Computed values

Formula  Symmetry  System  Functional  Remark  Result
Nb1 O4 Y1  P2/c  at a pressure of 7.5 GPa  r2SCAN+D3(BJ)  -  ε_s 16.0
Fe2 Mn2 Pd1 Pt1  P2/m  same cell size and shape as Mn2Fe2PdNi  r²SCAN  without LO-TO splitting  highest optical phonon frequency at Γ 321 1/cm